Relaxed structures from a DFT study of Hf at the coincidence interface of Cu(111) with N-terminated WC-type TaN(0001)

They can include metastable forms and reference structures, such as a clean host or a free molecule. Learned potentials proposed many of the starting structures, and made any amorphous part.

A periodic cell (Cu83HfN36Ta27), relaxed in r2SCAN with the first 30 atoms held:
147
Lattice="7.5849 4.3791 0 -7.5849 4.3791 0 0 0 23.9352" pbc="T T T"
Ta 0.839 1.458 19.832
Ta -1.682 2.921 19.832
Ta 3.375 2.921 19.832
Ta -4.218 4.385 19.832
Ta 0.839 4.386 19.832
Ta 5.896 4.386 19.832
Ta -1.69 5.837 19.832
Ta 3.367 5.837 19.832
Ta 0.846 7.3 19.832
N -3.373 2.922 20.979
N 1.684 2.921 20.979
N -0.844 7.301 20.979
N -0.844 1.462 21.097
N -5.901 4.381 21.088
N -0.844 4.381 21.088
N 4.212 4.381 21.088
N -3.372 5.841 21.097
N 1.684 5.841 21.097
Cu 0.449 0.778 22.65
Cu -0.899 2.923 22.65
Cu 4.158 2.923 22.65
Cu -4.611 5.063 22.65
Cu 0.446 5.063 22.65
Cu 5.502 5.063 22.65
Cu -2.079 5.157 22.65
Cu 2.977 5.157 22.65
Cu 1.63 7.302 22.65
Cu -3.373 2.922 22.855
Cu 1.684 2.921 22.855
Cu -0.844 7.301 22.855
Cu -2.142 2.251 0.841
Cu 0.354 2.278 0.826
Cu 2.913 2.252 0.841
Cu -5.943 4.461 0.763
Cu -3.402 4.477 0.817
Cu -0.888 4.461 0.763
Cu 1.658 4.478 0.819
Cu 4.17 4.461 0.763
Cu 6.714 4.476 0.82
Cu 0.384 6.629 0.843
Cu -2.175 6.658 0.827
Cu 2.882 6.657 0.828
Cu -0.925 1.62 2.885
Cu 1.596 1.618 2.863
Cu -4.726 3.818 2.858
Cu -2.189 3.814 2.858
Cu 0.332 3.819 2.854
Cu 2.873 3.814 2.862
Cu 5.389 3.818 2.857
Cu -3.455 6 2.883
Cu -0.935 5.996 2.866
Cu 1.602 6.001 2.888
Cu 4.125 5.996 2.866
Cu 0.346 8.191 2.862
Cu 0.303 0.968 4.918
Cu -3.502 3.16 4.915
Cu -0.973 3.162 4.91
Cu 1.561 3.161 4.91
Cu 4.093 3.159 4.922
Cu -4.763 5.35 4.914
Cu -2.235 5.348 4.921
Cu 2.827 5.347 4.924
Cu 5.353 5.349 4.918
Cu 0.293 5.35 4.917
Cu -0.962 7.539 4.913
Cu 1.563 7.537 4.932
Cu -2.285 2.508 6.967
Cu 0.248 2.507 6.953
Cu 2.787 2.501 6.971
Cu -6.053 4.695 6.968
Cu -3.547 4.701 6.969
Cu -1.017 4.699 6.957
Cu 1.518 4.697 6.964
Cu 4.058 4.689 6.963
Cu 6.59 4.703 6.958
Cu -2.26 6.88 6.972
Cu 0.264 6.881 6.987
Cu 2.785 6.874 6.996
Cu 1.464 1.85 9.019
Cu -1.089 1.886 9.018
Cu -4.831 4.045 9.048
Cu 2.747 4.037 8.991
Cu 5.326 4.048 8.995
Cu -2.33 4.067 9.008
Cu 0.188 4.051 8.986
Cu -1.015 6.215 9.049
Cu 0.241 8.437 9.011
Cu 1.475 6.21 9.076
Cu 4.019 6.181 9.052
Cu -3.57 6.254 9.054
Cu 1.391 3.482 10.941
Cu 0.039 1.214 10.998
Cu -3.559 3.306 10.985
Cu 4.046 3.54 10.986
Cu -1.046 7.718 11.002
Cu -1.095 3.427 11.062
Cu -2.292 5.597 11.066
Cu 2.712 5.598 11.108
Cu 1.417 7.716 11.055
Cu 0.201 5.56 11.305
Cu 5.267 5.571 11.271
Hf -4.935 5.676 11.519
N -0.813 1.422 12.778
N 1.756 2.824 12.761
N -3.349 2.896 12.837
N -5.846 4.323 12.791
N -0.819 4.348 12.78
N 4.238 4.346 12.779
N -3.33 5.773 12.801
N 1.712 5.807 12.787
N -0.812 7.258 12.832
Ta 0.857 1.421 14.041
Ta -1.648 2.889 14.003
Ta 3.412 2.894 14.046
Ta 0.875 4.335 14.015
Ta 5.928 4.34 14.001
Ta -1.65 5.801 14.044
Ta 3.389 5.801 14.008
Ta 0.869 7.258 14.042
Ta -4.175 4.322 14.088
N -0.824 1.435 15.504
N -3.347 2.887 15.519
N 1.708 2.89 15.507
N -5.882 4.353 15.525
N -0.818 4.352 15.505
N 4.234 4.356 15.507
N -3.349 5.814 15.527
N 1.703 5.808 15.507
N -0.823 7.274 15.514
Ta 0.855 1.441 16.93
Ta -1.67 2.9 16.925
Ta 3.386 2.902 16.931
Ta -4.199 4.359 16.942
Ta 0.858 4.359 16.923
Ta 5.914 4.361 16.923
Ta -1.669 5.82 16.931
Ta 3.385 5.819 16.926
Ta 0.856 7.279 16.931
N -0.836 1.45 18.345
N -3.361 2.905 18.342
N 1.694 2.909 18.34
N -5.893 4.37 18.349
N -0.834 4.368 18.344
N 4.223 4.37 18.344
N 1.694 5.827 18.345
N -0.835 7.29 18.34
N -3.363 5.83 18.351

A periodic cell (Cu83HfN36Ta27), relaxed in r2SCAN with the first 30 atoms held:
147
Lattice="7.5849 4.3791 0 -7.5849 4.3791 0 0 0 23.9352" pbc="T T T"
Ta 0.839 1.458 19.832
Ta -1.682 2.921 19.832
Ta 3.375 2.921 19.832
Ta -4.218 4.385 19.832
Ta 0.839 4.386 19.832
Ta 5.896 4.386 19.832
Ta -1.69 5.837 19.832
Ta 3.367 5.837 19.832
Ta 0.846 7.3 19.832
N -3.373 2.922 20.979
N 1.684 2.921 20.979
N -0.844 7.301 20.979
N -0.844 1.462 21.097
N -5.901 4.381 21.088
N -0.844 4.381 21.088
N 4.212 4.381 21.088
N -3.372 5.841 21.097
N 1.684 5.841 21.097
Cu 0.449 0.778 22.65
Cu -0.899 2.923 22.65
Cu 4.158 2.923 22.65
Cu -4.611 5.063 22.65
Cu 0.446 5.063 22.65
Cu 5.502 5.063 22.65
Cu -2.079 5.157 22.65
Cu 2.977 5.157 22.65
Cu 1.63 7.302 22.65
Cu -3.373 2.922 22.855
Cu 1.684 2.921 22.855
Cu -0.844 7.301 22.855
Cu -2.099 2.17 0.83
Cu 0.401 2.197 0.828
Cu 2.958 2.17 0.826
Cu -5.899 4.379 0.764
Cu -3.354 4.397 0.83
Cu -0.843 4.382 0.765
Cu 1.702 4.397 0.826
Cu 4.217 4.382 0.765
Cu 6.76 4.399 0.83
Cu 0.429 6.549 0.83
Cu -2.128 6.576 0.831
Cu 2.929 6.576 0.832
Cu -0.833 1.467 2.88
Cu 1.689 1.454 2.857
Cu -4.632 3.656 2.867
Cu -2.096 3.655 2.866
Cu 0.423 3.66 2.857
Cu 2.964 3.655 2.855
Cu 5.485 3.66 2.867
Cu -3.369 5.845 2.881
Cu -0.842 5.838 2.867
Cu 1.691 5.839 2.88
Cu 4.219 5.838 2.867
Cu 0.434 8.029 2.866
Cu 0.436 0.732 4.916
Cu -3.359 2.924 4.936
Cu -0.832 2.93 4.92
Cu 1.697 2.924 4.903
Cu 4.227 2.931 4.916
Cu -4.627 5.111 4.92
Cu -2.113 5.122 4.919
Cu 0.427 5.113 4.916
Cu 2.964 5.113 4.919
Cu 5.505 5.126 4.917
Cu -0.832 7.303 4.938
Cu 1.698 7.286 4.918
Cu -5.884 4.342 6.933
Cu -0.866 4.408 6.934
Cu 4.268 4.409 6.931
Cu -2.072 2.208 7.002
Cu 0.436 2.191 6.958
Cu 2.972 2.197 6.956
Cu -3.375 4.395 7.003
Cu 1.696 4.391 6.956
Cu 6.772 4.399 6.996
Cu -2.11 6.581 6.998
Cu 0.44 6.557 6.997
Cu 2.966 6.553 7.003
Cu 1.716 1.377 8.929
Cu 0.359 3.692 8.932
Cu 3.042 3.713 8.926
Cu -4.642 3.618 9.046
Cu -2.111 3.7 9.045
Cu 5.51 3.678 9.035
Cu -0.847 5.846 9.036
Cu 4.282 5.846 9.044
Cu 0.451 8.015 9.034
Cu -0.783 1.493 9.127
Cu 1.707 5.802 9.128
Cu -3.392 5.87 9.13
Cu -3.352 2.927 10.981
Hf 1.713 2.927 10.992
Cu -0.824 7.305 10.974
Cu 0.448 0.678 11.161
Cu -0.927 2.951 11.188
Cu 4.287 2.963 11.165
Cu -4.582 5.011 11.19
Cu 0.39 5.142 11.166
Cu 5.558 5.101 11.173
Cu -2.1 5.173 11.176
Cu 3.045 5.197 11.187
Cu 1.66 7.265 11.176
N -0.845 1.474 12.759
N -5.888 4.39 12.751
N -0.845 4.369 12.752
N 4.198 4.39 12.751
N -3.382 5.837 12.756
N 1.693 5.836 12.757
N -3.373 2.923 12.857
N 1.683 2.922 12.927
N -0.845 7.301 12.853
Ta 0.832 1.446 14.048
Ta -1.682 2.921 14.017
Ta 3.389 2.922 14.049
Ta -4.216 4.386 14.017
Ta 0.832 4.398 14.049
Ta 5.897 4.381 14.012
Ta -1.686 5.841 14.013
Ta 3.366 5.838 14.017
Ta 0.842 7.303 14.012
N -0.844 1.459 15.507
N -3.373 2.922 15.508
N 1.684 2.922 15.53
N -5.903 4.381 15.507
N -0.844 4.384 15.507
N 4.214 4.381 15.507
N -3.37 5.843 15.508
N 1.681 5.843 15.508
N -0.844 7.301 15.511
Ta 0.841 1.462 16.933
Ta -1.688 2.922 16.926
Ta 3.37 2.922 16.933
Ta -4.215 4.381 16.926
Ta 0.841 4.382 16.933
Ta 5.898 4.381 16.925
Ta -1.686 5.842 16.925
Ta 3.37 5.842 16.926
Ta 0.84 7.301 16.925
N -0.846 1.463 18.346
N -3.373 2.922 18.338
N 1.684 2.922 18.343
N -5.9 4.38 18.345
N -0.846 4.381 18.345
N 4.213 4.383 18.345
N -3.372 5.84 18.346
N 1.685 5.842 18.346
N -0.844 7.301 18.338

A periodic cell (Cu83HfN36Ta27), relaxed in r2SCAN with the first 30 atoms held:
147
Lattice="7.5849 4.3791 0 -7.5849 4.3791 0 0 0 23.9352" pbc="T T T"
Ta 0.839 1.458 19.832
Ta -1.682 2.921 19.832
Ta 3.375 2.921 19.832
Ta -4.218 4.385 19.832
Ta 0.839 4.386 19.832
Ta 5.896 4.386 19.832
Ta -1.69 5.837 19.832
Ta 3.367 5.837 19.832
Ta 0.846 7.3 19.832
N -3.373 2.922 20.979
N 1.684 2.921 20.979
N -0.844 7.301 20.979
N -0.844 1.462 21.097
N -5.901 4.381 21.088
N -0.844 4.381 21.088
N 4.212 4.381 21.088
N -3.372 5.841 21.097
N 1.684 5.841 21.097
Cu 0.449 0.778 22.65
Cu -0.899 2.923 22.65
Cu 4.158 2.923 22.65
Cu -4.611 5.063 22.65
Cu 0.446 5.063 22.65
Cu 5.502 5.063 22.65
Cu -2.079 5.157 22.65
Cu 2.977 5.157 22.65
Cu 1.63 7.302 22.65
Cu -3.373 2.922 22.855
Cu 1.684 2.921 22.855
Cu -0.844 7.301 22.855
Cu -2.104 2.17 0.828
Cu 0.399 2.197 0.829
Cu 2.955 2.17 0.831
Cu -5.904 4.382 0.763
Cu -3.358 4.398 0.831
Cu -0.844 4.378 0.763
Cu 1.7 4.397 0.831
Cu 4.214 4.382 0.762
Cu 6.756 4.396 0.828
Cu 0.425 6.548 0.831
Cu -2.13 6.575 0.831
Cu 2.926 6.576 0.832
Cu -0.844 1.463 2.873
Cu 1.683 1.459 2.864
Cu -4.65 3.664 2.857
Cu -2.105 3.653 2.863
Cu 0.422 3.657 2.864
Cu 2.968 3.659 2.856
Cu 5.476 3.654 2.865
Cu -3.373 5.842 2.893
Cu -0.847 5.822 2.857
Cu 1.684 5.842 2.894
Cu 4.208 5.838 2.864
Cu 0.426 8.028 2.863
Cu 0.423 0.734 4.905
Cu -3.398 2.941 4.898
Cu -0.84 2.925 4.905
Cu 1.718 2.94 4.898
Cu 4.227 2.928 4.938
Cu -4.643 5.12 4.938
Cu -2.107 5.103 4.938
Cu 0.423 5.102 4.936
Cu 2.96 5.12 4.936
Cu 5.479 5.113 4.906
Cu -0.84 7.268 4.899
Cu 1.678 7.308 4.936
Cu -2.149 2.223 6.915
Cu 0.472 2.22 6.916
Cu 6.743 4.331 6.915
Cu 2.979 2.21 7
Cu -5.918 4.397 6.992
Cu -3.395 4.398 7
Cu -0.84 4.359 6.992
Cu 1.712 4.399 6.995
Cu 4.238 4.396 6.993
Cu -2.103 6.543 7.001
Cu 0.426 6.547 6.995
Cu 2.928 6.587 6.996
Cu 0.446 3.724 9.048
Cu 4.146 5.827 9.049
Cu 0.475 7.981 9.048
Cu 1.777 1.446 9.06
Hf -0.84 1.465 9.065
Cu -4.646 3.648 9.067
Cu 5.42 3.588 9.061
Cu -2.131 3.741 9.059
Cu 2.954 3.67 9.067
Cu -3.367 5.844 9.126
Cu -0.826 5.836 9.067
Cu 1.689 5.845 9.123
Cu -3.335 2.897 10.988
Cu 1.647 2.909 10.988
Cu -0.834 7.347 10.988
Cu 4.129 2.911 11.2
Cu -4.579 5.045 11.201
Cu 0.451 5.091 11.197
Cu 2.959 5.147 11.197
Cu -2.071 5.195 11.2
Cu 1.655 7.292 11.198
Cu 0.475 0.765 11.254
Cu -0.892 2.955 11.254
Cu 5.48 5.055 11.255
N -0.844 1.463 12.773
N -5.889 4.381 12.772
N -0.846 4.393 12.772
N 4.207 4.375 12.772
N -3.372 5.843 12.773
N 1.685 5.843 12.765
N -3.373 2.927 12.871
N 1.688 2.921 12.871
N -0.847 7.299 12.871
Ta 0.844 1.458 14.03
Ta -1.683 2.926 14.029
Ta 3.374 2.92 14.026
Ta -4.213 4.387 14.026
Ta 0.84 4.384 14.019
Ta 5.895 4.383 14.03
Ta -1.69 5.839 14.026
Ta 3.371 5.838 14.019
Ta 0.845 7.303 14.019
N -0.844 1.462 15.514
N -3.372 2.922 15.516
N 1.685 2.922 15.516
N -5.899 4.38 15.51
N -0.843 4.383 15.511
N 4.211 4.382 15.511
N -3.372 5.841 15.514
N 1.685 5.842 15.507
N -0.843 7.301 15.516
Ta 0.842 1.462 16.929
Ta -1.687 2.922 16.929
Ta 3.37 2.922 16.929
Ta -4.215 4.381 16.929
Ta 0.842 4.381 16.927
Ta 5.899 4.382 16.929
Ta -1.686 5.842 16.929
Ta 3.37 5.842 16.927
Ta 0.842 7.301 16.927
N -0.844 1.462 18.347
N -3.372 2.921 18.34
N 1.684 2.922 18.34
N -5.901 4.381 18.345
N -0.844 4.381 18.345
N 4.213 4.382 18.345
N -3.372 5.841 18.347
N 1.685 5.841 18.346
N -0.844 7.301 18.34

A slab (Cu84HfN36Ta27), relaxed in r2SCAN with the first 30 atoms held:
148
Lattice="7.5849 4.3791 0 -7.5849 4.3791 0 0 0 35.15" pbc="T T F"
Ta 0.838 1.462 13.418
Ta -1.683 2.925 13.418
Ta 3.374 2.925 13.418
Ta -4.218 4.389 13.418
Ta 0.839 4.39 13.418
Ta 5.895 4.39 13.418
Ta -1.69 5.841 13.418
Ta 3.366 5.841 13.418
Ta 0.846 7.304 13.418
N -3.373 2.926 14.565
N 1.684 2.925 14.565
N -0.845 7.305 14.565
N -0.845 1.466 14.683
N -5.901 4.385 14.675
N -0.845 4.385 14.675
N 4.212 4.385 14.675
N -3.373 5.845 14.683
N 1.684 5.845 14.683
Cu 0.448 0.782 16.236
Cu -0.899 2.927 16.236
Cu 4.157 2.927 16.236
Cu -4.612 5.067 16.236
Cu 0.445 5.067 16.236
Cu 5.502 5.067 16.236
Cu -2.08 5.161 16.236
Cu 2.977 5.161 16.236
Cu 1.629 7.306 16.236
Cu -3.373 2.926 16.441
Cu 1.684 2.925 16.441
Cu -0.845 7.305 16.441
Hf -0.003 0.007 5.231
N -0.808 1.403 6.348
N -5.976 4.386 6.348
N -0.808 7.37 6.348
N -3.389 2.9 6.46
N 1.671 2.905 6.473
N -0.814 4.386 6.46
N 4.236 4.386 6.472
N -3.389 5.873 6.459
N 1.671 5.867 6.473
Ta 3.373 2.918 7.484
Ta 0.832 4.385 7.485
Ta 3.374 5.853 7.485
Ta 0.86 1.499 7.645
Ta -1.701 2.949 7.563
Ta -4.188 4.385 7.562
Ta 5.859 4.386 7.645
Ta -1.701 5.821 7.562
Ta 0.86 7.272 7.644
N -0.846 1.469 9.082
N -3.366 2.938 9.11
N 1.68 2.92 9.112
N -5.898 4.385 9.082
N -0.859 4.385 9.11
N 4.219 4.385 9.112
N -3.366 5.832 9.11
N 1.68 5.851 9.111
N -0.846 7.302 9.082
Ta 0.842 1.468 10.516
Ta -1.689 2.927 10.504
Ta 3.369 2.925 10.502
Ta -4.214 4.385 10.504
Ta 0.84 4.385 10.502
Ta 5.896 4.385 10.516
Ta -1.688 5.844 10.504
Ta 3.37 5.846 10.502
Ta 0.841 7.303 10.515
N -0.845 1.466 11.934
N -3.374 2.924 11.921
N 1.685 2.928 11.923
N -5.901 4.385 11.933
N -0.842 4.386 11.926
N 4.209 4.385 11.928
N -3.374 5.847 11.927
N 1.685 5.842 11.929
N -0.845 7.305 11.928
Cu -5.903 4.381 18.298
Cu -0.847 4.381 18.298
Cu 4.21 4.381 18.298
Cu -2.104 2.171 18.365
Cu 0.397 2.196 18.365
Cu 2.952 2.171 18.366
Cu -3.359 4.397 18.366
Cu 1.697 4.397 18.366
Cu 6.754 4.397 18.366
Cu -2.131 6.575 18.365
Cu 0.424 6.55 18.365
Cu 2.925 6.575 18.365
Cu -0.848 1.459 20.435
Cu 1.678 1.45 20.411
Cu -2.104 3.649 20.411
Cu 2.952 3.649 20.411
Cu -4.644 3.653 20.411
Cu 0.412 3.653 20.411
Cu 5.469 3.653 20.411
Cu -3.376 5.838 20.435
Cu -0.851 5.83 20.411
Cu 1.681 5.838 20.435
Cu 4.206 5.83 20.411
Cu 0.424 8.028 20.411
Cu 0.418 0.725 22.486
Cu -3.375 2.915 22.473
Cu -0.847 2.918 22.486
Cu 1.681 2.915 22.473
Cu 4.21 2.917 22.486
Cu -4.641 5.104 22.486
Cu -2.11 5.104 22.486
Cu 0.415 5.104 22.486
Cu 2.946 5.104 22.486
Cu 5.472 5.104 22.486
Cu -0.847 7.294 22.473
Cu 1.681 7.297 22.486
Cu -2.112 2.183 24.548
Cu 0.418 2.184 24.549
Cu 2.944 2.183 24.548
Cu -3.376 4.372 24.548
Cu 1.681 4.372 24.548
Cu 6.737 4.372 24.548
Cu -2.111 6.563 24.548
Cu 0.416 6.563 24.548
Cu 2.946 6.563 24.548
Cu -5.904 4.373 24.551
Cu -0.848 4.373 24.551
Cu 4.209 4.373 24.551
Cu -0.846 1.453 26.608
Cu 1.682 1.453 26.609
Cu -4.638 3.642 26.609
Cu -2.11 3.642 26.609
Cu 0.418 3.642 26.609
Cu 2.946 3.642 26.609
Cu 5.475 3.642 26.609
Cu -3.374 5.832 26.608
Cu -0.846 5.832 26.609
Cu 1.682 5.832 26.608
Cu 4.21 5.832 26.609
Cu 0.418 8.021 26.609
Cu 0.416 0.721 28.65
Cu -3.376 2.911 28.65
Cu -0.848 2.911 28.65
Cu 1.681 2.911 28.65
Cu 4.209 2.911 28.651
Cu -4.64 5.1 28.65
Cu -2.112 5.1 28.65
Cu 0.416 5.1 28.65
Cu 2.945 5.1 28.65
Cu 5.473 5.1 28.65
Cu -0.847 7.29 28.65
Cu 1.681 7.29 28.65

A slab (Cu83HfN36Ta27), relaxed in r2SCAN with the first 30 atoms held:
147
Lattice="7.5849 4.3791 0 -7.5849 4.3791 0 0 0 35.15" pbc="T T F"
Ta 0.838 1.462 13.418
Ta -1.683 2.925 13.418
Ta 3.374 2.925 13.418
Ta -4.218 4.389 13.418
Ta 0.839 4.39 13.418
Ta 5.895 4.39 13.418
Ta -1.69 5.841 13.418
Ta 3.366 5.841 13.418
Ta 0.846 7.304 13.418
N -3.373 2.926 14.565
N 1.684 2.925 14.565
N -0.845 7.305 14.565
N -0.845 1.466 14.683
N -5.901 4.385 14.675
N -0.845 4.385 14.675
N 4.212 4.385 14.675
N -3.373 5.845 14.683
N 1.684 5.845 14.683
Cu 0.448 0.782 16.236
Cu -0.899 2.927 16.236
Cu 4.157 2.927 16.236
Cu -4.612 5.067 16.236
Cu 0.445 5.067 16.236
Cu 5.502 5.067 16.236
Cu -2.08 5.161 16.236
Cu 2.977 5.161 16.236
Cu 1.629 7.306 16.236
Cu -3.373 2.926 16.441
Cu 1.684 2.925 16.441
Cu -0.845 7.305 16.441
N -0.844 1.464 6.496
N -3.372 2.924 6.497
N 1.684 2.924 6.496
N -5.9 4.383 6.496
N -0.844 4.384 6.496
N 4.213 4.383 6.496
N -3.372 5.843 6.496
N 1.684 5.843 6.496
N -0.844 7.303 6.496
Ta 0.84 1.467 7.539
Ta -1.688 2.926 7.539
Ta 3.368 2.927 7.54
Ta -4.217 4.386 7.539
Ta 0.84 4.386 7.539
Ta 5.897 4.386 7.539
Ta -1.688 5.846 7.54
Ta 3.368 5.846 7.539
Ta 0.84 7.306 7.539
N -0.845 1.466 9.104
N -3.373 2.926 9.104
N 1.683 2.926 9.104
N -5.902 4.386 9.104
N -0.845 4.386 9.104
N 4.211 4.386 9.104
N -3.373 5.845 9.104
N 1.683 5.845 9.104
N -0.845 7.305 9.104
Ta 0.841 1.466 10.51
Ta -1.688 2.926 10.51
Ta 3.369 2.925 10.51
Ta -4.216 4.385 10.51
Ta 0.841 4.385 10.509
Ta 5.897 4.385 10.51
Ta -1.687 5.845 10.51
Ta 3.369 5.845 10.51
Ta 0.841 7.305 10.51
N -0.845 1.466 11.931
N -3.373 2.926 11.925
N 1.684 2.925 11.925
N -5.901 4.385 11.93
N -0.844 4.385 11.93
N 4.212 4.385 11.931
N -3.373 5.845 11.931
N 1.684 5.845 11.931
N -0.845 7.305 11.926
Cu -5.899 4.384 18.298
Cu -0.844 4.384 18.299
Cu 4.213 4.383 18.299
Cu -2.099 2.175 18.365
Cu 0.4 2.198 18.367
Cu 2.954 2.175 18.365
Cu -3.355 4.4 18.366
Cu 1.701 4.4 18.367
Cu 6.757 4.401 18.366
Cu -2.128 6.578 18.366
Cu 0.428 6.551 18.364
Cu 2.928 6.578 18.366
Cu -0.842 1.463 20.437
Cu 1.683 1.455 20.412
Cu -4.639 3.658 20.411
Cu -2.099 3.655 20.413
Cu 0.417 3.658 20.41
Cu 2.957 3.654 20.413
Cu 5.474 3.657 20.411
Cu -3.376 5.846 20.43
Cu -0.845 5.834 20.412
Cu 1.685 5.842 20.436
Cu 4.216 5.838 20.407
Cu 0.429 8.027 20.405
Cu 0.428 0.721 22.476
Cu -3.361 2.926 22.476
Cu -0.837 2.927 22.488
Cu 1.689 2.924 22.475
Cu 4.214 2.929 22.489
Cu -4.636 5.115 22.49
Cu -2.111 5.119 22.476
Cu 0.424 5.11 22.488
Cu 2.966 5.119 22.474
Cu 5.486 5.115 22.49
Cu -0.837 7.298 22.476
Cu 1.691 7.298 22.488
Cu 0.426 2.172 24.542
Cu -5.899 4.368 24.547
Cu -3.377 4.39 24.546
Cu -0.857 4.392 24.545
Cu 1.708 4.391 24.543
Cu 4.228 4.39 24.549
Cu 6.749 4.366 24.546
Cu -2.114 6.575 24.544
Cu 2.968 6.577 24.546
Cu -2.094 2.198 24.564
Cu 2.943 2.198 24.562
Cu 0.425 6.56 24.562
Cu -0.886 1.405 26.631
Cu 1.741 1.405 26.632
Cu -2.173 3.637 26.632
Cu 3.03 3.639 26.633
Cu -4.628 3.651 26.613
Cu 5.485 3.651 26.613
Cu -3.353 5.834 26.624
Cu 4.209 5.835 26.627
Cu -0.86 5.911 26.631
Cu 1.718 5.91 26.63
Cu 0.428 8.043 26.625
Hf 0.428 3.65 26.835
Cu 0.428 0.771 28.668
Cu -3.391 2.901 28.684
Cu 4.247 2.901 28.684
Cu -4.598 5.098 28.682
Cu -2.065 5.091 28.669
Cu 2.923 5.091 28.671
Cu 5.453 5.097 28.684
Cu -0.832 7.332 28.682
Cu 1.688 7.332 28.683
Cu -0.883 2.893 28.942
Cu 1.739 2.893 28.94
Cu 0.428 5.164 28.942

A slab (Cu83HfN36Ta27), relaxed in r2SCAN with the first 30 atoms held:
147
Lattice="7.5849 4.3791 0 -7.5849 4.3791 0 0 0 35.15" pbc="T T F"
Ta 0.838 1.462 13.418
Ta -1.683 2.925 13.418
Ta 3.374 2.925 13.418
Ta -4.218 4.389 13.418
Ta 0.839 4.39 13.418
Ta 5.895 4.39 13.418
Ta -1.69 5.841 13.418
Ta 3.366 5.841 13.418
Ta 0.846 7.304 13.418
N -3.373 2.926 14.565
N 1.684 2.925 14.565
N -0.845 7.305 14.565
N -0.845 1.466 14.683
N -5.901 4.385 14.675
N -0.845 4.385 14.675
N 4.212 4.385 14.675
N -3.373 5.845 14.683
N 1.684 5.845 14.683
Cu 0.448 0.782 16.236
Cu -0.899 2.927 16.236
Cu 4.157 2.927 16.236
Cu -4.612 5.067 16.236
Cu 0.445 5.067 16.236
Cu 5.502 5.067 16.236
Cu -2.08 5.161 16.236
Cu 2.977 5.161 16.236
Cu 1.629 7.306 16.236
Cu -3.373 2.926 16.441
Cu 1.684 2.925 16.441
Cu -0.845 7.305 16.441
Hf 2.525 1.467 5.231
N 1.72 2.863 6.349
N -5.865 4.45 6.348
N -3.448 5.846 6.348
N -0.821 1.467 6.472
N -3.386 2.948 6.473
N -0.861 4.36 6.46
N 4.199 4.365 6.472
N 1.714 5.846 6.46
N -0.861 7.333 6.459
Ta -1.683 2.934 7.485
Ta 5.901 4.378 7.484
Ta 3.36 5.845 7.485
Ta 0.802 1.466 7.646
Ta 3.388 2.959 7.646
Ta -4.197 4.353 7.645
Ta 0.827 4.409 7.563
Ta -1.66 5.845 7.562
Ta 0.827 7.281 7.562
N -0.838 1.466 9.111
N -3.376 2.931 9.111
N 1.682 2.928 9.083
N -5.903 4.383 9.082
N -0.838 4.398 9.11
N 4.208 4.38 9.112
N -3.37 5.845 9.082
N 1.669 5.845 9.11
N -0.838 7.292 9.11
Ta 0.839 1.466 10.516
Ta -1.687 2.927 10.502
Ta 3.37 2.927 10.516
Ta -4.215 4.384 10.516
Ta 0.84 4.387 10.504
Ta 5.898 4.384 10.502
Ta -1.685 5.845 10.504
Ta 3.368 5.845 10.502
Ta 0.839 7.303 10.504
N -0.848 1.466 11.929
N -3.372 2.923 11.923
N 1.684 2.925 11.928
N -5.901 4.385 11.933
N -0.846 4.383 11.927
N 4.213 4.388 11.928
N -3.373 5.845 11.934
N 1.686 5.845 11.927
N -0.846 7.307 11.921
Cu -5.903 4.385 18.298
Cu -0.846 4.384 18.297
Cu 4.211 4.385 18.297
Cu -2.103 2.175 18.365
Cu 0.398 2.2 18.366
Cu 2.953 2.175 18.366
Cu -3.359 4.401 18.366
Cu 1.698 4.401 18.364
Cu 6.754 4.401 18.365
Cu -2.131 6.579 18.366
Cu 0.424 6.554 18.365
Cu 2.926 6.58 18.365
Cu -0.845 1.466 20.434
Cu 1.681 1.458 20.414
Cu -4.642 3.662 20.414
Cu -2.102 3.657 20.412
Cu 0.416 3.661 20.411
Cu 2.954 3.657 20.412
Cu 5.47 3.661 20.41
Cu -3.375 5.845 20.437
Cu -0.849 5.836 20.411
Cu 1.682 5.847 20.434
Cu 4.209 5.84 20.411
Cu 0.426 8.036 20.411
Cu 0.422 0.735 22.488
Cu -3.371 2.928 22.476
Cu -0.841 2.928 22.482
Cu 1.686 2.927 22.476
Cu 4.211 2.929 22.488
Cu -4.638 5.116 22.494
Cu -2.109 5.114 22.488
Cu 0.418 5.116 22.484
Cu 2.949 5.119 22.483
Cu 5.475 5.116 22.484
Cu -0.847 7.304 22.47
Cu 1.684 7.31 22.488
Cu -2.104 2.2 24.544
Cu 0.43 2.195 24.548
Cu -0.841 4.384 24.546
Cu 1.689 4.389 24.544
Cu 4.211 4.391 24.546
Cu 6.742 4.383 24.543
Cu -2.112 6.575 24.548
Cu 0.418 6.58 24.543
Cu 2.951 6.587 24.548
Cu 2.95 2.197 24.558
Cu -5.896 4.39 24.561
Cu -3.372 4.388 24.558
Cu -0.839 1.47 26.594
Cu 1.708 1.458 26.646
Cu 2.95 3.649 26.606
Cu -4.634 3.683 26.646
Cu -2.115 3.663 26.606
Cu 0.423 3.656 26.596
Cu 5.479 3.656 26.595
Cu -3.389 5.838 26.642
Cu -0.845 5.849 26.595
Cu 1.689 5.851 26.594
Cu 4.212 5.85 26.596
Cu 0.431 8.043 26.605
Cu 0.396 0.737 28.616
Cu -3.358 2.908 28.618
Cu -0.841 2.927 28.645
Cu 1.674 2.95 28.618
Cu 4.224 2.951 28.615
Cu -2.083 5.116 28.615
Cu 2.949 5.121 28.645
Cu -0.846 7.306 28.642
Cu 1.671 7.287 28.616
Cu 0.421 5.118 28.65
Cu 5.477 5.118 28.65
